Simulation summary

r2SCAN predicts that the (111) surface of vacancy-ordered double perovskite Cs2HfBr6 [Fm-3m] (12.4 Å film) has an E$_{surf}$ of 0.1 J/m2.